Calculated properties

Task: estimate the PET-MAD-S 1.6+D3(BJ) (machine-learned potential) result for ordered Hg0.75Zn0.25Se0.25S0.25Te0.5 (Amm2).
Answer: ΔHf -0.32 eV atom⁻¹

Q: What does PBEsol give for Si2CGe (Fmm2)?
A: The ΔHf is 0.35 eV atom⁻¹.

Task: estimate the PET-MAD-S 1.6 (machine-learned potential) result for CsRhTe2 (R-3m).
Answer: lowest optical phonon frequency at Γ (imaginary shown as negative) 51.75 1/cm

Q: What does HSE12s give for ZrAuGe2 (P4/nmm)?
A: The computed VBM–CBM gap is 0.00 eV.